First-principles data

When the (0 0 1) facet of ReSTe (space group F-43m) (film 10.2 angstroms in thickness) is calculated with DFT-LDA (remark: doubtful: it includes the strain energy of another functional's geometry), the surface formation energy is 0.83 J m-2. We ran r²SCAN on the (1 0 1) facet of V<sub>4</sub>TiSi<sub>3</sub> (space group I4/mcm) (film 4.2 angstroms in thickness) and found that its workfunction is 4.25 eV.